Calculated properties

When the (11-20) surface plane of F3HgNa [R3c] (11.7 Å thick film) is calculated with LDA, the electron affinity is 5.5 eV.

We ran LDA on Mn replacing Nb in Al3NbPd2 [P4/mmm] (sublattice concentration 1/4) (remark: doubtful: it includes the strain energy of another functional's geometry) and found that its substitution energy is 0.9 eV.

We ran N12 on ordered Hg0.25Zn0.75Se [P3m1] (remark: doubtful: it includes the strain energy of another functional's geometry) and found that its energy of formation is -0.5 eV/atom.

We ran r2SCAN on the (010) surface plane of GaGeMg2 [P2_1/m] (6.0 Å thick film) and found that its density of states within about 0.2 eV of the Fermi level is 0.295 states/eV per atom.

When the (010) surface plane of OsTe2 [Pnnm] (6.4 Å thick film) is calculated with N12, the electron affinity is 4.4 eV.

When Co2MgNb [Fm-3m] is calculated with LDA, the net moment is 0.2 μB/atom.

When Sn substituting for Pb in Yb2Au2Pb [P4/mbm] (1 in 6) is calculated with r2SCAN, the substitution energy is -0.1 eV.

When the (0001) surface plane of Al4CoPt2 [R-3m] (6.8 Å thick film) is calculated with LDA, the surface energy is 1.6 J/m2.

We ran HSEsol on a neutral vacancy on the P sublattice (4-fold site) in Ca2P3Pt7Zn [I-4m2] (26 atoms/cell) and found that its density of states within about 0.4 eV of the Fermi level is 0.240 states/eV per atom.

When a neutral Pt vacancy in MgPt2Pd8 [P-1] (33-atom cell) is calculated with HSE06, the density of states within about 0.4 eV of the Fermi level is 0.903 states/eV per atom.

We ran PBEsol on Li6Ni2Ag [C2/m] and found that its volume is 13 Å³/atom.

We ran rev-vdW-DF2 on Br6Tl2Zr [R-3] and found that its mean electron mass is 1.55 m_e.

We ran PET-OMat-S (machine-learned potential) on ordered InP0.2As0.4Sb0.4 [Imm2] and found that its volume is 32 Å³/atom.

When Cu2O6Pb3Sr [C2] is calculated with r2SCAN (remark: doubtful), the mean electron mass is 0.95 m_e.

We ran r2SCAN on a neutral H interstitial in RbNa2H3 [Immm] (30-atom cell) and found that its theoretical widest gap near the Fermi level is 2.222 eV and its theoretical gap between filled and empty levels is 0.947 eV.

When the (11-20) surface plane of 4H-Ag [P6_3/mmc] (7.2 Å thick film) is calculated with HSE06 (remark: doubtful), the density of states within about 0.2 eV of the Fermi level is 0.158 states/eV per atom.

We ran HSE06 on Al4Cu [R-3m] and found that its density of states within about 0.2 eV of the Fermi level is 0.331 states/eV per atom.

We ran PBEsol on a neutral vacancy on the Zn sublattice (next to 12 Zn) in AgZn4 [I4/mmm] (25 atoms/cell) and found that its density of states within about 0.4 eV of the Fermi level is 0.270 states/eV per atom.

When the (100) surface of Rb2MgCl2I2 [I4/mmm] (7.6 Å film) is calculated with r2SCAN+rVV10, the surface energy is 0.3 J/m2.

We ran HISS on the (101) surface plane of NiPdSn4 [P4/mmm] (7.3 Å thick film) and found that its theoretical band gap is 0.0 eV.

When In2B2As3Sb [Cm] is calculated with PBEsol, the density of states within about 0.2 eV of the Fermi level is 0.196 states/eV per atom.

We ran LDA on the (11-20) surface of HgZnSSe [R3m] (8.1 Å film) (remark: doubtful: it includes the strain energy of another functional's geometry) and found that its surface energy is 0.3 J/m2.

When a neutral vacancy on the Se sublattice (site 2 of 3) in ordered SnPtS2.5Se1.5 [Pm] (24 atoms/cell) is calculated with HSE06+D3(BJ), the theoretical widest gap near the Fermi level is 0.421 eV and the theoretical gap between filled and empty levels is 0.421 eV.

We ran r2SCAN on a thin film exposing the (100) face of AuY (~11 Å thick, outermost Au replaced by Pd) and found that its density of states within about 0.2 eV of the Fermi level is 0.633 states/eV per atom.